Calculated properties

According to r2SCAN, NaSeO2Cl (P21/m) has an electron mass (along b) of 0.21 m_e, an electron mass (at 10° from c) of 1.9 m_e and an electron mass (at 10° from the normal to the bc plane) of 13 m_e.
According to r2SCAN, monoclinic CaCuGeO4·H2O (P21/c) has a nearest neighbours (O–H) of 0.99 Å, a nearest neighbours (Ge–O) of 1.74 Å, a nearest neighbours (Cu–O) of 1.91 Å and a nearest neighbours (Ca–O) of 2.31 Å.